{"formula": "the reaction SiHN(C(CH3)(NCH3))(CH3)* → Me-amd* + SiH* on Ni/Si-terminated NiSi(111)", "case": "Me-amd: N,N'-dimethylacetamidinate", "xc": "harmonic transition-state theory on rev-vdW-DF2", "remark": "this method missed its lab check on barriers; the saddle has no imaginary mode on a rigid slab", "common logarithm of the rate constant of the back reaction in s⁻¹ per site, at 300 °C and unit coverages": 4.3}
{"formula": "SiBr* → Br* + Si* on the Si-terminated C54-TiSi2(111) surface", "xc": "harmonic transition-state theory on optB88-vdW//rev-vdW-DF2", "remark": "the same calculation in rev-vdW-DF2 missed its lab check on barriers; the surface itself rearranges", "common logarithm of the rate constant of the back reaction in s⁻¹ per site, at 300 °C and unit coverages": 9.9}
{"formula": "the reaction Al(CH3)2I* → Al(CH3)I* + CH3* on Mo(110)", "xc": "harmonic transition-state theory on RPBE//rev-vdW-DF2", "remark": "an adsorbate has partly split; a pose with a barely broken bond is lower; no saddle was found on the path; a reactant or product has no intact minimum; further bonds break past the saddle", "common logarithm of the rate constant of the back reaction in s⁻¹ per site, at 300 °C and unit coverages": -5.7}
{"formula": "elementary step WO2F* + * → WOF* + O* on tetragonal WSi2(112) with Si termination", "xc": "harmonic transition-state theory on optB88-vdW//rev-vdW-DF2", "remark": "the same calculation in rev-vdW-DF2 missed its lab check on barriers; the surface itself rearranges; the saddle has no imaginary mode on a rigid slab; the barrier may be too low, as DFT didn't follow the whole path", "common logarithm of the rate constant of the back reaction in s⁻¹ per site, at 300 °C and unit coverages": 3.6}
{"formula": "Al(CH3CH(CH2)CH3)2(acac)* → Al(CH3CH(CH2)CH3)2* + acac* on the Al/Co-terminated CoAl(110) surface", "case": "acac: acetylacetonate", "xc": "harmonic transition-state theory on RPBE//rev-vdW-DF2", "remark": "the program warned about an electronic state; DFT didn't follow the whole path", "common logarithm of the rate constant of the back reaction in s⁻¹ per site, at 300 °C and unit coverages": 5.4, "log10 of the reactive sticking coefficient at 300 °C": -24.2}
{"formula": "the reaction hfac* + NH3* → Hhfac* + NH2* on Rh(211)", "case": "Hhfac: hexafluoroacetylacetone (enol), hfac: hexafluoroacetylacetonate", "xc": "harmonic transition-state theory on RPBE//rev-vdW-DF2", "common logarithm of the rate constant of the back reaction in s⁻¹ per site, at 300 °C and unit coverages": 0.7}
{"formula": "Ru(CH3C(O)CHC(CH2)O)(acac)* → Ru(acac)* + CH3C(O)CHC(CH2)O* on the Ru(10-11) surface", "case": "acac: acetylacetonate", "xc": "harmonic transition-state theory on r2SCAN+rVV10//rev-vdW-DF2", "remark": "the same calculation in rev-vdW-DF2 missed its lab check on barriers; close to its periodic image, so may depend on the cell's size", "common logarithm of the rate constant of the back reaction in s⁻¹ per site, at 300 °C and unit coverages": -2.5}
{"formula": "*AlH(CH3)2 + *RhF6 → *AlH(CH3)2F + *RhF5 on the mixed Al/Rh-terminated RhAl(110) surface", "xc": "harmonic transition-state theory on RPBE//rev-vdW-DF2", "remark": "a pose with a barely broken bond is lower; only an estimate, as no saddle converged", "common logarithm of the rate constant of the back reaction in s⁻¹ per site, at 300 °C and unit coverages": -25.4}